Computed values

the aqueous cleavage of the Si-O bond of Si(OH)2-O in the ring Si(OH)2O(Si(OH)2O) (a cluster model of strained SiO2) by HF with H3O⁺, 3 further explicit waters, etchant at 1 mol/L, its parts already together, associative path by LC-ωPBE-D3(BJ)/SMD//B3LYP-D4 (remark: this method missed its lab check) -> ΔG‡(25 °C, largest rise from reactants or any earlier minimum) 35.7 kJ mol⁻¹, per-bond log10 TST rate (rate in s⁻¹) for 1 M preassociated etchant at T = 25 °C 6.5
wet-etch step in which HF(aq) with HCl(aq) cleaves the Si-Si bond of Si(SiH$_3$)F$_2$-SiH$_3$ (cluster model of Si), extra explicit H2O: 3, etchant: 1 mol/L, preassociated, mechanism: associative by ωB97M-V/C-PCM//B3LYP-D4 (remark: this method missed its lab check) -> ΔG‡(25 °C, largest rise from reactants or any earlier minimum) 129.6 kJ mol⁻¹, per-bond log10 TST rate (rate in s⁻¹) for 1 M preassociated etchant at T = 25 °C -9.9
the aqueous oxidation of the Si-Si bond of Si(SiH3)2(OH)-SiH3 (a cluster model of silicon) by H2SO5, 3 further explicit waters, etchant at 1 mol/L, its parts already together, an alternative to the lowest path found, one-step oxidation by PBE0-D3(BJ)/SMD//B3LYP-D4 (remark: this method missed its lab check) -> ΔG‡(25 °C, largest rise from reactants or any earlier minimum) 95.1 kJ mol⁻¹
wet-etch reaction in which aqueous HF$_2$⁻ breaks the Si-Si bond of silicon modeled as a Si(SiH$_3$)F$_2$-SiH$_3$ cluster, plus 3 explicit H2O, etchant conc. 1 M, proceeding associatively by r2SCAN-D4/SMD//B3LYP-D4 (remark: this method missed its lab check) -> ΔG‡(25 °C, largest rise from reactants or any earlier minimum) 59.0 kJ mol⁻¹, decadic logarithm of the Eyring–Polanyi rate per bond in s⁻¹ at 25 °C with etchant at 1 mol dm⁻³ 2.5
silicon–carbon bond cleavage by HF under aqueous conditions for SiC or SiCO modeled as the cluster Si(OH)F$_2$-CH$_2$SiH$_3$, plus 3 explicit H2O, etchant conc. 1 M, proceeding associatively by ωB97M-V/C-PCM//B3LYP-D4 (remark: this method missed its lab check) -> ΔG‡(25 °C, largest rise from reactants or any earlier minimum) 152.9 kJ mol⁻¹, decadic logarithm of the Eyring–Polanyi rate per bond in s⁻¹ at 25 °C with etchant at 1 mol dm⁻³ -14.0
reaction Ge(SiH$_3$)$_2$F-H + F⁻ (Ge-H cleavage, aqueous, SiGe cluster model), 3 additional explicit waters, etchant concentration 1 mol/L, associative mechanism, alternative to the lowest-energy path located by PBE0-D3(BJ)/SMD//B3LYP-D4 (remark: this method missed its lab check; rough, as a constrained structure stands in for a saddle; ωB97M-V's barriers for Ge and SiGe are far above those from measured etch rates) -> ΔG‡(25 °C, largest rise from reactants or any earlier minimum) 146.5 kJ mol⁻¹
the aqueous cleavage of the Si-O bond of Si(OH)2F-OSiH3 (a cluster model of SiO2) by HF2⁻, 3 further explicit waters, etchant at 1 mol/L, associative path by ωB97M-V/C-PCM//B3LYP-D4 (remark: this method missed its lab check) -> ΔG‡(25 °C, largest rise from reactants or any earlier minimum) 38.3 kJ mol⁻¹, decadic logarithm of the Eyring–Polanyi rate per bond in s⁻¹ at 25 °C with etchant at 1 mol dm⁻³ 6.1
Si–Si bond oxidation in Si(SiH$_3$)$_3$-SiH$_3$ (Si cluster model) by aqueous HO$_2$⁻, +3 explicit H₂O, c(etchant) = 1 mol/L, stepwise oxidation, alternative to the most favorable path found by ωB97M-V/C-PCM//B3LYP-D4 (remark: this method missed its lab check; a structure keeps a stray imaginary mode) -> ΔG‡(25 °C, largest rise from reactants or any earlier minimum) 38.7 kJ mol⁻¹
wet-etch step in which HBr in water breaks the Sn-O bond of the SnO$_2$ cluster model Sn(OH)$_3$-OSn(OH)$_3$, route starting with metal binding of the new group, in 1 M pre-associated etchant with 3 extra explicit solvent waters by r2SCAN-D4/SMD//B3LYP-D4 (remark: this method missed its lab check; the metal has fewer neighbors than in many solids, so may react far more easily than its film; the metal may hold too few waters; ωB97M-V's barriers on metals are below measured ones; forms with a further bridge, which can be much lower, were left out) -> ΔG‡(25 °C, largest rise from reactants or any earlier minimum) 47.7 kJ mol⁻¹, per-bond log10 TST rate (rate in s⁻¹) for 1 M preassociated etchant at T = 25 °C 4.4
Ge-O bond breaking by H$_2$O$_2$(aq), without O-O scission, in GeO$_2$ modeled as a GeCl$_3$-OGeH$_3$ cluster, plus 3 explicit H2O, etchant conc. 1 M, proceeding associatively by r2SCAN-D4/SMD//B3LYP-D4 (remark: this method missed its lab check) -> ΔG‡(25 °C, largest rise from reactants or any earlier minimum) 45.9 kJ mol⁻¹, decadic logarithm of the Eyring–Polanyi rate per bond in s⁻¹ at 25 °C with etchant at 1 mol dm⁻³ 4.8
Si–N bond cleavage in the silicon nitride cluster model Si(OH)$_3$-NHSiH$_3$ by F⁻ with NH$_4$⁺ in aqueous solution, extra explicit H2O: 3, etchant: 1 mol/L, preassociated, mechanism: associative by ωB97M-V/C-PCM//B3LYP-D4 (remark: this method missed its lab check; ωB97M-V's Si-N barriers are far below those from measured etch rates) -> ΔG‡(25 °C, largest rise from reactants or any earlier minimum) 39.8 kJ mol⁻¹, per-bond log10 TST rate (rate in s⁻¹) for 1 M preassociated etchant at T = 25 °C 5.8
Ge-Ge bond breaking in Ge(GeH$_3$)(SiH$_3$)(OH)-GeH$_3$ (cluster model of SiGe, etchant: HF, solvent: water), 3 extra explicit H2O, [etchant] = 1 M, direct route, no adduct by LC-ωPBE-D3(BJ)/SMD//B3LYP-D4 (remark: this method missed its lab check; ωB97M-V's barriers for Ge and SiGe are far above those from measured etch rates) -> ΔG‡(25 °C, largest rise from reactants or any earlier minimum) 147.4 kJ mol⁻¹, decadic logarithm of the Eyring–Polanyi rate per bond in s⁻¹ at 25 °C with etchant at 1 mol dm⁻³ -13.0
aqueous cleavage of the Si-C bond of Si(OH)3-CH2Cl (a cluster model of a low-k film, as made or after a plasma) by acid hydrolysis with H3O⁺, 3 extra explicit H2O, [etchant] = 1 M, direct route, no adduct by ωB97M-V/SMD//B3LYP-D4 (remark: this method missed its lab check; probably too high, as the hydronium must stay beside the bond) -> ΔG‡(25 °C, largest rise from reactants or any earlier minimum) 195.9 kJ mol⁻¹, decadic logarithm of the Eyring–Polanyi rate per bond in s⁻¹ at 25 °C with etchant at 1 mol dm⁻³ -21.5, log k$_2$ (Eyring, per bond, k$_2$ in M⁻¹ s⁻¹, 25 °C, infinite dilution) -21.5
the aqueous cleavage of the P-O bond of PO(OH)2-OPO(OH)2 (a cluster model of phosphosilicate glass) by HF2⁻, 3 further explicit waters, etchant at 1 mol/L, associative path by LC-ωPBE-D3(BJ)/SMD//B3LYP-D4 (remark: this method missed its lab check) -> ΔG‡(25 °C, largest rise from reactants or any earlier minimum) 89.4 kJ mol⁻¹, decadic logarithm of the Eyring–Polanyi rate per bond in s⁻¹ at 25 °C with etchant at 1 mol dm⁻³ -2.9
aqueous cleavage of the Si-O bond of Si(CH3)-O at a corner of the cage Si4O6, whose other corners bear H (a cluster model of a low-k organosilicate) by water (helped by H3PO4), 3 extra explicit H2O, [etchant] = 1 M, direct route, no adduct by ωB97M-V/C-PCM//B3LYP-D4 (remark: this method missed its lab check) -> ΔG‡(25 °C, largest rise from reactants or any earlier minimum) 78.4 kJ mol⁻¹, decadic logarithm of the Eyring–Polanyi rate per bond in s⁻¹ at 25 °C with etchant at 1 mol dm⁻³ -0.9
the aqueous cleavage of the Si-O bond of Si(OSiH3)2(CH3)-OSiH3 (a cluster model of a low-k organosilicate) by F⁻ with NH4⁺, 3 further explicit waters, etchant at 1 mol/L, its parts already together, an alternative to the lowest path found, associative path by ωB97M-V/SMD//B3LYP-D4 (remark: this method missed its lab check) -> ΔG‡(25 °C, largest rise from reactants or any earlier minimum) 80.2 kJ mol⁻¹